First-principles data

Within r2SCAN+D3(BJ), 4H-SnS₂ in P6₃mc, No. 186 is found to have a volume of 23.0 Å^3/atom.